First-principles data

Crystal & Space group & Case & Theory & Result & experiment \\
\hline
cubic ZnSe & - & -1% biaxial strain in the (001) plane & HSE06@PBE & calculated minimum direct energy gap 2.379 eV & unstrained ZnSe (sphalerite, F-43m): band gap 2.58 eV (at Γ) \\
hexagonal GeSb4Te7 & P-3m1 & - & DFT-LDA & V/N 30.4 Å³/atom & - \\
ordered GaP0.4As0.4Sb0.2 & Imm2, orthorhombic & - & DFT (PBEsol) & B0 70 GPa & - \\
iron nickel boride FeNiB & Fmmm, orthorhombic & - & DFT (PBEsol) & V/N 8.6 Å³/atom & - \\